At the r2SCAN+U level, NaAlCrF6 (space group Imma, #74) shows an effective valence band density of states (300 K) of 1.2e+21 cm^-3 and a VB1–VB2 splitting in the spin channel of the VBM of 0.00 eV. According to r²SCAN, La2YCo2B2N3 (space group I4/mmm, #139) has a Co 3d orbital occupancy per atom of 7.9, a centroid of the occupied Co 3d PDOS (EF = 0) of -1.54 eV, a B 2p orbital occupancy per atom of 2.2, a centroid of the occupied B 2p PDOS (EF = 0) of -3.87 eV, a N 2p orbital occupancy per atom of 4.0 and a centroid of the occupied N 2p PDOS (EF = 0) of -3.23 eV.